Computed values

- LaCuAuAg (space group #160): HSE06 cell volume per atom 22.1 Å³ per atom
- HfPbSi2O8 (space group #119): LDA computed electronic band gap 1.55 eV
- Hf2NbC3 (space group #164): LAK electronic DOS in a window of about ±0.2 eV centered on the Fermi energy 0.234 states/eV per atom
- AlSiS (space group C2/m): RS-DDH computed electronic band gap 1.67 eV